Compound, Symmetry, System, Theory, Remark, Result
Al₁₂Au₇NbPd₁₇Zn₁₁, P3m1, -, r2SCAN meta-GGA, -, bulk modulus 157 GPa
Ga₁₂O₁₉Sr magnetoplumbite, -, -, r2SCAN meta-GGA, -, volumetric mass density 6.15 g/cc; ΔE vs. competing phases -3 meV/atom; cohesive energy per atom 4.98 eV atom⁻¹
willemite (O₄SiZn₂), -, (31̄2̄1) surface plane, r2SCAN meta-GGA, -, γ_surf 1.24 J/m²
B₆Ga, C2/m, -, r2SCAN meta-GGA, -, volumetric mass density 3.57 g/cc; ΔE vs. competing phases 70 meV/atom; cohesive energy per atom 5.64 eV atom⁻¹; DOS at E_F 0.06 per eV per atom
AlHf₃Ti₅, P6̄2c, -, r2SCAN meta-GGA, -, largest local moment 0.71 Bohr magnetons; saturation magnetization 0.09 T; magnitude of the spin polarization at the Fermi level 8 %
B₂Co₂RuSm, Cmmm, -, r2SCAN meta-GGA, -, volumetric mass density 9.18 g/cc; DOS at E_F 0.49 per eV per atom
BiCTi₂, Pmmn, non-spin-polarized, r2SCAN+rVV10, -, volumetric mass density 7.47 g/cc; cohesive energy per atom 5.70 eV atom⁻¹; DOS at E_F 0.358 per eV per atom
Bi₄IrMn, P2₁2₁2, (012) surface plane, r2SCAN+rVV10, -, γ_surf 0.79 J/m²
Mg8ZrHg7, Pmm2, (114) surface, r2SCAN meta-GGA, "on the second side of (114), next to Mg and Zr", r2SCAN dissociative adsorption energy of H₂ (adjacent fragments) -0.80 eV
GeMnZr, P6̄2m, hydrogen at an interstitial site (Hᵢ), r2SCAN meta-GGA, -, H–host binding energy for a single guest atom 0.02 eV; ΔV_rel(H_i) 0.0 Å^3; net cell magnetic moment change ΔM for one added H atom -0.17 Bohr magnetons; total moment difference M_tot(host) − M_tot(host + one H atom) 0.17 Bohr magnetons
SrZrN2, R-3m, -, r2SCANh, -, computed band gap 1.19 eV
Ga₂Hf₆N₅Y₄, C2/m, -, GGA-PBEsol, -, E_f -1.31 eV atom⁻¹
Ga7TcSi8O28, P1, -, r2SCAN meta-GGA, -, bulk modulus 119 GPa
CGe₃Nb₅, P6₃/mcm, (213̄2) surface plane, r2SCAN+rVV10, -, γ_surf 2.47 J/m²
CuSbSr, P6₃/mmc, (101̄2) surface plane, r2SCAN+rVV10, -, WF 3.37 eV
H₃NaO₄Si, R3̄, -, r2SCAN+rVV10, -, E_f -1.91 eV atom⁻¹
Ge₃Ni₃Y, P4/nmm, -, r2SCAN meta-GGA, -, E_f -0.51 eV atom⁻¹
TaReBe, Cmcm, -, r2SCAN meta-GGA, -, shear modulus μ 112 GPa; Young's modulus 293 GPa
AsCs₅Mo₄O₁₆, P1̄, -, r2SCAN meta-GGA, -, E_f -2.14 eV atom⁻¹
Cl₄In₂S, P1̄, cadmium substitutional on indium (Cd_{In}), "the study of a defect (r2SCAN+rVV10, along one configuration coordinate)", -, room-temperature linewidth of the acceptor emission band 0.53 eV; Huang-Rhys factor of the defect 35.5
BiLa₅O₃₆Sb₆Ti₆, C2, (100) surface plane, r2SCAN meta-GGA, -, γ_surf 1.23 J/m²
olivine-type CaGeMgO₄, -, -, r2SCAN meta-GGA, -, average volume per atom 12.8 Å3/atom
Ce(CO3)(OH)2, P21, -, r2SCAN+rVV10, -, E_f -2.04 eV atom⁻¹
O₈S₄Se₃TeZr₈, P4mm, -, r2SCAN+rVV10, -, magnetization M 0.00 μB/atom